{"compound": "TiZrHf2S8", "space_group": "P2/m, monoclinic", "method": "r2SCAN+rVV10", "calculated direct band gap [eV]": 0.541}
{"compound": "Sn3CdO4", "space_group": "P4mm, tetragonal", "method": "LDA", "calculated direct band gap [eV]": 1.210}